When AlAs (F-43m) with O on 6.25% of the As sites (1.4×10²¹ cm⁻³) (periodic array of neutral dopants, at the undoped r2SCAN lattice, site symmetry 3m, no spin-orbit coupling) is calculated with HSE06 on r²SCAN geometries (remark: not checked against measurements), the calculated average energy above Ev of the dopant-induced gap band in the minority-spin channel is 2.13 eV, the calculated onset of the impurity band in the gap (minority spin, VBM set to zero) is 1.46 eV, the calculated in-gap impurity band (IB) upper edge for minority spin (VBM = 0) is 2.26 eV, the fractional occupancy of the in-gap impurity band in the minority-spin channel is 0.0 %, the O contribution to the minority-spin impurity band in the band gap is 11 % and the proportion of the impurity-induced minority-spin gap states on the oxygen atom's nearest neighbours is 33 %.